Experimentally, SnO2 (tetragonal) has a band gap of 3.6 eV (bulk value). We ran GW (G₀W₀@PBE) on SnO2 [#227] and found that its computed band gap E_g is 3.90 eV.